First-principles data

- YCuMnGe2 (space group I-4m2, No. 119), neutral copper vacancy, 25-atom simulation cell, with respect to the elemental phases: PBEsol defect formation energy 0.98 eV
- TiMoSi2C4 (space group P3m1, No. 156), neutral carbon-on-silicon antisite (site 2 of 2), 32-atom simulation cell, with respect to the elemental phases: PBEsol defect formation energy 4.05 eV
- FePt4Ni3 (space group P4mm), neutral Fe-on-Pt antisite (next to 4 Fe, 4 Ni and 4 Pt), 32-atom cell, from the pure elements: r2SCAN defect formation energy -0.11 eV
- FeCo3Al2 (space group P4/mmm, No. 123), neutral iron vacancy, 24-atom simulation cell, with respect to the elemental phases: HSE06 (remark: doubtful: it includes the strain energy of another functional's geometry) defect formation energy 4.36 eV
- MgCrP2O7 (space group C2, No. 5), neutral oxygen vacancy (site 4 of 4), 33-atom simulation cell, with respect to the elemental phases: HSE06 defect formation energy 4.45 eV
- Nb3Rh (space group P4/mmm, No. 123), neutral niobium vacancy (next to 8 Nb), Nb-rich case, periodic cell with 32 atoms: PBEsol defect formation energy 2.41 eV
- InGaAl4As6 (space group Cm, No. 8), neutral arsenic vacancy (site 1 of 6), 36-atom simulation cell, with respect to the elemental phases: PBEsol defect formation energy 3.66 eV
- ZrTa2N4 (space group Cmcm, No. 63), neutral tantalum-on-zirconium antisite, 42-atom simulation cell, with respect to the elemental phases: HSE06 (remark: doubtful: it includes the strain energy of another functional's geometry) defect formation energy 1.67 eV
- HfZrTi2As2 (space group I4mm, No. 107), neutral arsenic-on-zirconium antisite, 30-atom simulation cell, with respect to the elemental phases: r2SCAN defect formation energy 3.68 eV
- YPdBC (space group P4/nmm, No. 129), neutral boron-on-carbon antisite, 32-atom simulation cell, with respect to the elemental phases: r2SCAN+rVV10 defect formation energy 1.33 eV
- BaY3Ru (space group P63/mmc, No. 194), neutral barium vacancy, 30-atom simulation cell, with respect to the elemental phases: r2SCAN defect formation energy 1.52 eV
- K2N2O5 (space group P1, No. 1), neutral potassium vacancy (6-fold site), 54-atom simulation cell, with respect to the elemental phases: PBEsol defect formation energy 3.96 eV
- HfTi2Si2 (space group P4/mbm, No. 127), neutral hafnium-on-titanium antisite, 30-atom simulation cell, with respect to the elemental phases: PBEsol defect formation energy 0.08 eV
- TiNb2Al2 (space group P4/mbm, No. 127), neutral titanium vacancy, 30-atom simulation cell, with respect to the elemental phases: PBEsol defect formation energy 3.87 eV
- NbRuPt2 (space group P4/mmm, No. 123), neutral niobium-on-ruthenium antisite, 32-atom simulation cell, with respect to the elemental phases: r2SCAN+SOC defect formation energy -0.03 eV
- GaAl4Sb5 (space group I-4), neutral Ga-on-Al antisite, 30-atom cell, from the pure elements: PBEsol defect formation energy 0.00 eV